Formula & Space group & Theory & Result \\
\hline
NaMoH$_2$F$_8$ & Cccm & r²SCAN+U & mean Bader basin volume (Na) 8.2 Å³; mean Bader basin volume (Mo) 8.9 Å³; mean Bader basin volume (H) 1.0 Å³; mean Bader basin volume (F) 15.7 Å³ \\
Y$_6$SnSe$_5$ & C2/m & r²SCAN+rVV10 & mean Bader basin volume (Y) 16.3 Å³; mean Bader basin volume (Sn) 39.0 Å³; mean Bader basin volume (Se) 32.0 Å³ \\
RbLiBr2 & Cmcm & r²SCAN+rVV10 & mean Bader basin volume (Rb) 28.6 Å³; mean Bader basin volume (Li) 3.8 Å³; mean Bader basin volume (Br) 45.1 Å³ \\
BaAuSbTe3 & P21/m & r²SCAN+rVV10 & mean Bader basin volume (Ba) 28.2 Å³; mean Bader basin volume (Au) 23.6 Å³; mean Bader basin volume (Sb) 24.5 Å³; mean Bader basin volume (Te) 40.4 Å³ \\